First-principles data

CuPt-ordered AsGa2P, at p = 0.5 GPa by PBEsol → volume 21 Å³ per atom
CoPd2CuSn4 in P3m1 by HISS → calculated band gap 0.0 eV
HfO3Zn in R-3, No. 148 by RPA@r2SCAN (remark: doubtful: it includes the strain energy of another functional's geometry) → formation energy -2.9 eV per atom
AlCuMgTe3 in Cm, No. 8 by r2SCAN (remark: doubtful) → hole mass (harmonic mean over directions) 0.389 m_e
LaCoAl6 in P4/mmm by PBEsol → elastic constant C33 162.4 GPa, elastic constant C44 55.77 GPa, Poisson's ratio (Hill average) 0.250, longitudinal speed of sound in a polycrystal 6.345 km/s, transverse speed of sound in a polycrystal 3.665 km/s, elastic Debye temperature 460.2 K
Cd4HgS4Te in Cm, No. 8 by MS1 (remark: doubtful: it includes the strain energy of another functional's geometry) → formation energy -0.5 eV per atom
AlGa3Sb4 in Amm2, No. 38 by B3LYP → calculated band gap 1.2 eV
Hf4Co2NiPt in Pm, at 20 GPa by MACE-MPA-0 (machine-learned potential) → volume 15 Å³ per atom
UCo5Si3 in P4/mmm, +0.75% biaxial strain in the (001) plane by PBEsol → density of states within about 0.2 eV of the Fermi level 1.549 states/eV per atom, spin polarisation near the Fermi level 28.53 %, largest spin moment on one atom 1.297 μB, energy relative to the unstrained cell -6.998 meV/atom, mean in-plane stress, positive in tension 1.405 GPa
AuMn3Ta2 in P6_3/mmc, No. 194 by AM05 → density of states within about 0.4 eV of the Fermi level 1.003 states/eV per atom
In4Ga2N3As3 in P3m1 by PET-OMat-S (machine-learned potential) → volume 21 Å³ per atom
CdHf in P4/nmm, No. 129 by r2SCAN → density of states within about 0.2 eV of the Fermi level 0.475 states/eV per atom, mean Fermi velocity 4.988 10⁵ m/s, shear modulus (Hill average) 39.82 GPa, Young's modulus (Hill average) 103.8 GPa, elastic constant C11 188.8 GPa, elastic constant C12 22.02 GPa